Within MS2, stage-1 LiC₆ is found to have an electronic DOS in a window of about ±0.2 eV centered on the Fermi energy of 0.151 states/eV per atom.
Within PET-MAD-S 1.6 (machine-learned potential), a (100)-oriented surface of GaIn₂As₃ (No. 119) (film thickness 8.4 Å) is found to have an E_surf of 0.6 J/m2.
La substituting for Ba in BaH2 (Pnma) (1 in 8) was studied in GGA-PBEsol, where its calculated largest spacing between adjacent energy levels near the Fermi level equals 2.312 eV and its calculated electronic gap between occupied and empty levels equals 0.000 eV.
A (111)-oriented surface of PtCu₃ (No. 221) (film thickness 10.6 Å) was studied in SCAN (remark: doubtful: it includes the strain energy of another functional's geometry), where its E_surf equals 1.7 J/m2.
Within HSE, a neutral Te-on-Sb antisite (Te_Sb) (site 1 of 3) in a sheet of BiSb₃Te₆ (simulation box of 20 atoms) is found to have a calculated largest spacing between adjacent energy levels near the Fermi level of 0.348 eV and a calculated electronic gap between occupied and empty levels of 0.000 eV.
Within GGA-PBE, the (110) surface of WMoN (P2/m) (9.9 Å film) is found to have a mean NN distance of 2.107 Å, an extent of the slab's atomic coordinates along the surface normal of 8.122 Å and a smallest interatomic separation of 2.052 Å.
HgCd₅S₆ (No. 6) was studied in SCAN, where its atomic volume equals 25 Å³ per atom.
O substituting for S (site 1 of 4) in WMo3S8 (P-6m2) (1 in 24) was studied in rVV10, where its lattice parameter a equals 3.196 Å, its cell parameter along the c axis equals 24.87 Å, its average distance from the dopant site to its 3 nearest neighbors equals 2.105 Å and its atomic volume change ΔΩ/Ω_0 equals -1.176 %.
A neutral vacancy on the Al sublattice (V_Al) (8-fold site) in Al₅Cu₄Ir (No. 83) (30-atom supercell, elemental reference states) was studied in PET-MAD-S 1.6 (machine-learned potential), where its ΔE_f equals 0.6 eV.
Within GGA-PBE, a neutral Sn-on-Se antisite (Sn_Se) in rock-salt stannous selenide (No. 225) (Sn-rich case, periodic cell with 32 atoms) (remark: doubtful) is found to have a ΔE_f of 0.8 eV.
Within r2SCAN+rVV10, a neutral vacancy on the Se sublattice (V_Se) (next to 3 Nb) in WNbSe₄ (No. 187) (simulation box of 24 atoms) is found to have a mean radial shift ⟨Δr⟩ of the defect's first neighbours (negative if inward) of 0.183 Å and a maximum host-atom displacement of 0.351 Å.
A (11-20)-oriented surface of PdBi (No. 194) (film thickness 4.3 Å) was studied in WC (remark: doubtful: it includes the strain energy of another functional's geometry), where its E_surf equals 0.8 J/m2.
Within rev-vdW-DF2, Ga₂InPt₃La₃ (No. 38) (remark: doubtful: it includes the strain energy of another functional's geometry) is found to have a ΔE_mix vs. P-62m LaPtIn and P-62m LaPtGa of 3.111 meV per atom.
A neutral Al interstitial (Alᵢ) in AlTa₆SiC₄ (No. 187) (48-atom supercell, elemental reference states) was studied in MACE-MPA-0 (machine-learned potential), where its ΔE_f equals 1.3 eV.
Within LDA (VWN), a (010)-oriented film of Ni₂V (thickness ~7 Å, Cr replacing the outermost V atoms) is found to have a magnetic moment per atom of 0.4 μB per atom.
Within GGA-PBE, a (11-20)-oriented surface of GeSi₂ (No. 156) (H-terminated 7.8 Å slab) is found to have an electron affinity (EA) of 3.4 eV.
Ta₄RbK₃O₁₂ (No. 5) was studied in SevenNet-l3i5 (machine-learned potential), where its bulk elastic modulus equals 68 GPa.
The (11-20) surface of Ba2HF3 (R3m) (6.6 Å film) was studied in PET-MAD-S 1.6 (machine-learned potential), where its E_surf equals 0.5 J/m2.
Within GGA-PBEsol, Ge5Si7 (Cm) is found to have a lattice parameter a of 20.32 Å, a b lattice parameter of 3.920 Å, a cell parameter along the c axis of 6.777 Å and a lattice parameter β (conventional cell) of 109.4 °.
WSiC2 (P63mc) was studied in PET-OMAD-S (machine-learned potential), where its VRH shear modulus G equals 77.20 GPa, its Young's modulus E in the Hill approximation equals 207.8 GPa, its second-order elastic constant C11 equals 338.8 GPa, its second-order elastic constant C12 equals 149.2 GPa, its second-order elastic constant C13 equals 153.5 GPa and its second-order elastic constant C33 equals 453.4 GPa.
Within GGA-PBE, a (10-10)-oriented surface of platinum ditelluride (PtTe₂) (No. 164) (film thickness 14.0 Å) (remark: doubtful: it includes the strain energy of another functional's geometry) is found to have an E_surf of 0.5 J/m2.
umangite (Cu₃Se₂) was studied in revPBE (remark: doubtful: the average over energy may be far from the value at the Fermi level itself, and can even change the other way), where its electronic DOS in a window of about ±0.4 eV centered on the Fermi energy equals 0.557 states/eV per atom.
A (11-20)-oriented surface of NbTaC (No. 156) (film thickness 7.8 Å) was studied in GGA-PBEsol, where its electronic DOS in a window of about ±0.2 eV centered on the Fermi energy equals 0.625 states/eV per atom.
Within RPBE, the (110) surface of Ti2HfCN2 (I4/mmm) (4.4 Å film) is found to have an electron work function of 2.4 eV.